Calculated properties

With PBEsol, we obtain for the point defect S_i^{0} in ordered Mg0.75Cd0.25S (space group R3m) (biaxial ε∥ = -1.5% on (111), 32 atoms/cell) a calculated maximum gap around the Fermi energy of 2.170 eV and a calculated ε(lowest unoccupied) − ε(highest occupied) of 2.170 eV.

With HSE06@PBE, we obtain for InAlPAs (space group P3m1) a calculated maximum gap around the Fermi energy of 1.401 eV and a calculated ε(lowest unoccupied) − ε(highest occupied) of 1.401 eV.